| Crystal | System | Theory | Remark | Stable charge across the gap of 4H-SiC [e] |
|---|---|---|---|---|
| substitutional carbon on the silicon site in the vicinity of the polar-face 4H-SiC/SiO<sub>2</sub> interface | distance 5.8 Å into the 4H-SiC layer from interface 1, 4H-SiC Si-face (0001) / SiO<sub>2</sub>, site with 4 bonds to C | r2SCAN meta-GGA | one site in one model; shallow levels aren't counted | 0.00 |